Simulation summary

formula, space group, system, method, interaction energy of the pair (negative for attraction) [eV]
monoclinic Hf2Sn6PS15, "Cm, no. 8", closely spaced dopants, DFT-PBE, -0.511